First-principles data

LiBa2Al(CN2)4 (space group P212121)
functional: r2SCAN
r2SCAN high-frequency relative permittivity: 3.15

hexagonal NaBa<sub>3</sub>O (sodium barium oxide) (space group P6<sub>3</sub>/mmc), (21-30) face
functional: r2SCAN
surface energy σ: 0.25 J/m²

rhombohedral Rb<sub>3</sub>Au<sub>3</sub>As<sub>2</sub> (rubidium gold arsenide) (space group R-3m)
functional: r2SCAN+rVV10
V/N: 29.2 Å³ per atom

L12 PdCu<sub>3</sub> (space group Pm-3m), (111) face
functional: r2SCAN
work function Φ: 4.78 eV

monoclinic Sc<sub>8</sub>C<sub>2</sub>N<sub>3</sub> (space group C2/m)
functional: r2SCAN
V/N: 15.1 Å³ per atom

ThHf4N6 (space group Cmcm)
functional: r2SCAN+rVV10
transparency bandwidth above the lowest plasmon energy: 0.00 eV
hyperbolic bandwidth: 0.00 eV
CIE 1976 a,b chroma: 30
CIELAB lightness: 46
a* (redness/greenness): 29
b* value: -7

Ba3Sn2O7 (space group I4/mmm)
functional: r2SCAN with the gap of HSE06, with independent particles
max. principal RI (λ = 633 nm): 2.02

rhombohedral HoBiS<sub>3</sub> (holmium bismuth sulfide) (space group R3c)
functional: HSE06
a-axis lattice thermal conductivity at 300 K (BTE, HSE06): 1.48 W/(m K)
κ<sub>lat</sub> along the b axis at 300 K from the phonon Boltzmann equation in HSE06: 1.48 W/(m K)
lattice thermal cond. κ<sub>latt</sub> ∥ c (T = 300 K, HSE06, Boltzmann eq.): 1.67 W/(m K)
Λ<sub>50</sub> at 300 K (phonon BTE, HSE06): 11.7 nm
mean lattice contribution to the thermal conductivity at 300 K with all elements monoisotopic (Boltzmann equation, HSE06): 1.54 W/(m K)
τ<sub>4ph</sub>⁻¹/τ<sub>tot</sub>⁻¹ for heat-carrying phonons at T = 300 K (HSE06, Boltzmann equation): 13.8 %